DFT results

| formula | symmetry | method | bulk modulus K [GPa] |
|---|---|---|---|
| Ga5As4Sb | R3m | GFN1-xTB (tight binding) | 56 |
| Ag2MgBa | #166 | AM05 | 38 |
| GaAgZnTe3 | #8 | PET-MAD-S 1.6 (machine-learned potential) | 45 |
| PbAgCuSrSSe3 | #1 | MACE-MPA-0 (machine-learned potential) | 32 |
| Zr2Sc3LaMg2O2 | #69 | MACE-MPA-0 (machine-learned potential) | 99 |
| Zn2Ag2TeO6 | #12 | MACE-MPA-0+D3(BJ) (machine-learned potential) | 61 |
| NbRh3Cd2 | P4/mmm | hybrid DFT (HSE06) | 167 |
| Al2Cu3Ni | #164 | hybrid DFT (HSE06) | 123 |